According to ωB97X-D3(BJ), gaseous GaH2(NiPr2)⁺ (doublet, cation of: (diisopropylamido)dihydridogallium) has a Hirshfeld charge on the Ga atom of 0.53 e, a Hirshfeld charge on each lone H on the central Ga of -0.07 e, a Hirshfeld charge on the diisopropylamido ligand of 0.62 e, a Hirshfeld spin population on the Ga atom of 0.02, a Hirshfeld spin population on each lone H on the central Ga of 0.01 and a Hirshfeld spin population on the diisopropylamido ligand of 0.95.

At the ωB97X-D3(BJ) level, gaseous GaCl(OEt)⁻ (singlet, anion of: chloro(ethoxo)gallium) shows a Hirshfeld charge on the Ga atom of -0.03 e, a Hirshfeld charge on the Cl atom of -0.47 e and a Hirshfeld charge on the ethoxo ligand of -0.49 e.

According to ωB97X-D3(BJ), gaseous GaCl3(NH3) (name: amminetrichlorogallium) has a Hirshfeld charge on the Ga atom of 0.41 e, a Hirshfeld charge on each Cl atom of -0.25 e and a Hirshfeld charge on the ammine ligand of 0.34 e.

According to ωB97X-D3(BJ), gaseous Ga(allyl)⁺ (doublet, cation of: (allyl)gallium) has a Hirshfeld charge on the Ga atom of 0.66 e, a Hirshfeld charge on the allyl ligand of 0.34 e, a Hirshfeld spin population on the Ga atom of 0.12 and a Hirshfeld spin population on the allyl ligand of 0.88.

At the ωB97X-D3(BJ) level, gaseous GaMe2(NMe3) (name: dimethyl(trimethylamine)gallium) shows a Hirshfeld charge on the Ga atom of 0.17 e, a Hirshfeld charge on each methyl ligand of -0.21 e, a Hirshfeld charge on the trimethylamine ligand of 0.26 e, a Hirshfeld spin population on the Ga atom of 0.72, a Hirshfeld spin population on each methyl ligand of 0.1 and a Hirshfeld spin population on the trimethylamine ligand of 0.09.

According to ωB97X-D3(BJ), gaseous GaF(OH)2⁻ (doublet, anion of: fluorodihydroxogallium) has a Hirshfeld charge on the Ga atom of 0.20 e, a Hirshfeld charge on the F atom of -0.43 e, a Hirshfeld charge on each hydroxo ligand of -0.39 e, a Hirshfeld spin population on the Ga atom of 0.76, a Hirshfeld spin population on the F atom of 0.07 and a Hirshfeld spin population on each hydroxo ligand of 0.08.

At the ωB97X-D3(BJ) level, gaseous Ga(C5Me5)Me⁻ (singlet, rearranged, anion of: methyl(pentamethylcyclopentadienyl)gallium) shows a Hirshfeld charge on the Ga atom of 0.06 e.

According to ωB97X-D3(BJ), gaseous Ga(OMe)2⁻ (singlet, anion of: dimethoxogallium) has a Hirshfeld charge on the Ga atom of -0.04 e, a least positive Hirshfeld charge on one methoxo ligand of -0.49 e and a most positive Hirshfeld charge on one methoxo ligand of -0.48 e.

According to ωB97X-D3(BJ), gaseous Ga(iPr)3⁺ (doublet, cation of: triisopropylgallium) has a Hirshfeld charge on the Ga atom of 0.59 e, a least positive Hirshfeld charge on one isopropyl ligand of 0.04 e, a most positive Hirshfeld charge on one isopropyl ligand of 0.33 e, a Hirshfeld spin population on the Ga atom of 0.14, a lowest Hirshfeld spin population on one isopropyl ligand of 0.06 and a highest Hirshfeld spin population on one isopropyl ligand of 0.74.

According to ωB97X-D3(BJ), gaseous GaF3(SMe2)⁻ (doublet, in loosely held pieces, anion of: (dimethyl sulfide)trifluorogallium) has a Hirshfeld charge on the Ga atom of 0.48 e, a least positive Hirshfeld charge on one F atom of -0.39 e, a most positive Hirshfeld charge on one F atom of -0.37 e, a Hirshfeld spin population on the Ga atom of 0.01 and a Hirshfeld spin population on each F atom of 0.00.

At the ωB97X-D3(BJ) level, gaseous Ga(hfac)⁻ (doublet, anion of: (hexafluoroacetylacetonato)gallium) shows a Hirshfeld charge on the Ga atom of 0.10 e, a Hirshfeld charge on the hexafluoroacetylacetonato ligand of -1.1 e, a Hirshfeld spin population on the Ga atom of 0.01 and a Hirshfeld spin population on the hexafluoroacetylacetonato ligand of 0.99.

According to ωB97X-D3(BJ), gaseous GaMe(dmae)⁺ (singlet, cation of: (2-dimethylaminoethoxo)(methyl)gallium) has a Hirshfeld charge on the Ga atom of 0.68 e, a Hirshfeld charge on the methyl ligand of 0.01 e and a Hirshfeld charge on the 2-dimethylaminoethoxo ligand of 0.31 e.

At the ωB97X-D3(BJ) level, gaseous Ga(allyl)2⁻ (singlet, anion of: bis(allyl)gallium) shows a Hirshfeld charge on the Ga atom of -0.06 e and a Hirshfeld charge on each allyl ligand of -0.47 e.

At the ωB97X-D3(BJ) level, gaseous GaF3(SMe2)⁺ (doublet, in loosely held pieces, cation of: (dimethyl sulfide)trifluorogallium) shows a Hirshfeld charge on the Ga atom of 0.87 e, a least positive Hirshfeld charge on one F atom of -0.28 e, a most positive Hirshfeld charge on one F atom of -0.25 e, a Hirshfeld spin population on the Ga atom of 0.00, a lowest Hirshfeld spin population on one F atom of 0.00 and a highest Hirshfeld spin population on one F atom of 0.03.

According to ωB97X-D3(BJ), gaseous GaMe(SH)⁻ (singlet, anion of: methyl(sulfanyl)gallium) has a Hirshfeld charge on the Ga atom of -0.18 e, a Hirshfeld charge on the methyl ligand of -0.38 e and a Hirshfeld charge on the sulfanyl ligand of -0.44 e.

According to ωB97X-D3(BJ), gaseous GaF3(OMe2)⁺ (doublet, in loosely held pieces, cation of: (dimethyl ether)trifluorogallium) has a Hirshfeld charge on the Ga atom of 0.88 e, a least positive Hirshfeld charge on one F atom of -0.26 e, a most positive Hirshfeld charge on one F atom of -0.23 e, a Hirshfeld spin population on the Ga atom of 0.00, a lowest Hirshfeld spin population on one F atom of 0.00 and a highest Hirshfeld spin population on one F atom of 0.01.

According to ωB97X-D3(BJ), gaseous GaO2⁺ (triplet, cation of: gallium dioxide) (remark: a ground state's spin is unsure) has a Hirshfeld charge on the Ga atom of 1.13 e, a Hirshfeld charge on each O atom of -0.07 e, a Hirshfeld spin population on the Ga atom of 0.09 and a Hirshfeld spin population on each O atom of 0.95.

At the ωB97X-D3(BJ) level, gaseous GaClBr⁺ (singlet, cation of: bromochlorogallium) shows a Hirshfeld charge on the Ga atom of 0.82 e, a Hirshfeld charge on the Cl atom of 0.04 e and a Hirshfeld charge on the Br atom of 0.14 e.

At the ωB97X-D3(BJ) level, gaseous Ga(OAc)2⁻ (singlet, rearranged, anion of: bis(acetato)gallium) shows a Hirshfeld charge on the Ga atom of 0.11 e.

According to ωB97X-D3(BJ), gaseous GaMe(OH2)⁻ (doublet, in loosely held pieces, anion of: aqua(methyl)gallium) (remark: more diffuse functions might bind the anion more; the ion is at best metastable) has a Hirshfeld charge on the Ga atom of -0.45 e and a Hirshfeld spin population on the Ga atom of 0.86.

According to ωB97X-D3(BJ), gaseous GaO2 (name: gallium dioxide) has a Hirshfeld charge on the Ga atom of 0.70 e, a least positive Hirshfeld charge on one O atom of -0.48 e, a most positive Hirshfeld charge on one O atom of -0.22 e, a Hirshfeld spin population on the Ga atom of 0.01, a lowest Hirshfeld spin population on one O atom of 0.08 and a highest Hirshfeld spin population on one O atom of 0.91.

At the ωB97X-D3(BJ) level, gaseous GaH(OEt)⁺ (singlet, cation of: ethoxohydridogallium) shows a Hirshfeld charge on the Ga atom of 0.92 e, a Hirshfeld charge on the lone H on the central Ga of 0.03 e and a Hirshfeld charge on the ethoxo ligand of 0.05 e.

At the ωB97X-D3(BJ) level, gaseous GaCl(OiPr)⁻ (singlet, anion of: chloro(isopropoxo)gallium) shows a Hirshfeld charge on the Ga atom of -0.04 e, a Hirshfeld charge on the Cl atom of -0.47 e and a Hirshfeld charge on the isopropoxo ligand of -0.49 e.

At the ωB97X-D3(BJ) level, gaseous GaH(OiPr)⁺ (singlet, cation of: hydrido(isopropoxo)gallium) shows a Hirshfeld charge on the Ga atom of 0.88 e, a Hirshfeld charge on the lone H on the central Ga of 0.02 e and a Hirshfeld charge on the isopropoxo ligand of 0.10 e.

According to ωB97X-D3(BJ), gaseous Ga(OH)3⁻ (doublet, anion of: trihydroxogallium) has a Hirshfeld charge on the Ga atom of 0.18 e, a Hirshfeld charge on each hydroxo ligand of -0.39 e, a Hirshfeld spin population on the Ga atom of 0.75 and a Hirshfeld spin population on each hydroxo ligand of 0.08.

At the ωB97X-D3(BJ) level, gaseous GaBrI⁻ (singlet, anion of: bromoiodogallium) shows a Hirshfeld charge on the Ga atom of -0.05 e, a Hirshfeld charge on the Br atom of -0.46 e and a Hirshfeld charge on the I atom of -0.49 e.

According to ωB97X-D3(BJ), gaseous GaMe2(NHtBu)⁺ (doublet, cation of: (tert-butylamido)dimethylgallium) has a Hirshfeld charge on the Ga atom of 0.62 e, a Hirshfeld charge on each methyl ligand of -0.05 e, a Hirshfeld charge on the tert-butylamido ligand of 0.48 e, a Hirshfeld spin population on the Ga atom of 0.02, a Hirshfeld spin population on each methyl ligand of 0.02 and a Hirshfeld spin population on the tert-butylamido ligand of 0.94.

According to ωB97X-D3(BJ), gaseous Ga(CF3)3⁺ (doublet, cation of: tris(trifluoromethyl)gallium) has a Hirshfeld charge on the Ga atom of 0.65 e, a least positive Hirshfeld charge on one trifluoromethyl ligand of 0.02 e, a most positive Hirshfeld charge on one trifluoromethyl ligand of 0.31 e, a Hirshfeld spin population on the Ga atom of 0.15, a lowest Hirshfeld spin population on one trifluoromethyl ligand of 0.05 and a highest Hirshfeld spin population on one trifluoromethyl ligand of 0.75.

At the ωB97X-D3(BJ) level, gaseous GaMe(NiPr2) (name: (diisopropylamido)(methyl)gallium) shows a Hirshfeld charge on the Ga atom of 0.31 e, a Hirshfeld charge on the methyl ligand of -0.14 e, a Hirshfeld charge on the diisopropylamido ligand of -0.16 e, a Hirshfeld spin population on the Ga atom of 0.74, a Hirshfeld spin population on the methyl ligand of 0.16 and a Hirshfeld spin population on the diisopropylamido ligand of 0.10.

At the ωB97X-D3(BJ) level, gaseous GaHCl2⁻ (doublet, anion of: dichlorohydridogallium) shows a Hirshfeld charge on the Ga atom of 0.02 e, a Hirshfeld charge on the H atom of -0.19 e, a Hirshfeld charge on each Cl atom of -0.42 e, a Hirshfeld spin population on the Ga atom of 0.73, a Hirshfeld spin population on the H atom of 0.11 and a Hirshfeld spin population on each Cl atom of 0.08.

At the ωB97X-D3(BJ) level, gaseous GaMe3(SMe2) (name: (dimethyl sulfide)trimethylgallium) shows a Hirshfeld charge on the Ga atom of 0.36 e, a Hirshfeld charge on each methyl ligand of -0.21 e and a Hirshfeld charge on the dimethyl sulfide ligand of 0.28 e.

At the ωB97X-D3(BJ) level, gaseous Ga(allyl)2 (name: bis(allyl)gallium) shows a Hirshfeld charge on the Ga atom of 0.31 e, a Hirshfeld charge on each allyl ligand of -0.15 e, a Hirshfeld spin population on the Ga atom of 0.67 and a Hirshfeld spin population on each allyl ligand of 0.17.